Simulation summary

LTT La2NiO4, double counting: following, bands: r2scan, kelvin: 600, wavelength: 633 by r2SCAN+DMFT at 600 K with no U on the anions, paramagnetic, at long wavelengths -> zero-frequency electronic refractive index n(0) within DMFT 2.19
FeVO4-IV, double counting: following, bands: pbesol, kelvin: 600, wavelength: 633 by PBEsol+DMFT at 600 K with no U on the anions, paramagnetic, at long wavelengths -> zero-frequency electronic refractive index n(0) within DMFT 2.88
tetragonal ZnCrRhO4 (P4122, #91), double counting: following, bands: r2scan, kelvin: 600, wavelength: 633 by r2SCAN+DMFT at 600 K with no U on the anions, paramagnetic, at long wavelengths -> zero-frequency electronic refractive index n(0) within DMFT 2.40
monoclinic CaLaTiMoO6 (P21, #4), double counting: following, bands: r2scan, kelvin: 600, wavelength: 633 by r2SCAN+DMFT at 600 K with no U on the anions, paramagnetic, at long wavelengths -> zero-frequency electronic refractive index n(0) within DMFT 2.35
triclinic CaTi4O8 (P-1, #2) by r2SCAN+DMFT at 600 K with no U on the anions, paramagnetic, at long wavelengths -> zero-frequency electronic refractive index n(0) within DMFT 2.15
calcite-type VBO3 (R-3c), double counting: following, bands: r2scan, kelvin: 600, wavelength: 633 by r2SCAN+DMFT at 600 K with no U on the anions, paramagnetic, at long wavelengths -> zero-frequency electronic refractive index n(0) within DMFT 2.10
Mn2PtO6 (Pbcn) by PBEsol+DMFT at 600 K with no U on the anions, paramagnetic, at long wavelengths -> zero-frequency electronic refractive index n(0) within DMFT 3.28
YTiO3 (P21), double counting: following, bands: r2scan, kelvin: 600, wavelength: 633 by r2SCAN+DMFT at 600 K with no U on the anions, paramagnetic, at long wavelengths -> zero-frequency electronic refractive index n(0) within DMFT 3.23